At the DFT-PBEsol level, rocksalt-structured AlN with substitutional Ge (6.25% of cation sites) and charge-compensating cation vacancies (2.08% of cation sites) (stress-free, Al44Ge3N48 SQS supercell, one configuration) (remark: the same calculation in r2SCAN+rVV10 missed its lab check) shows an energy relative to the wurtzite phase of 221.7 meV per formula unit.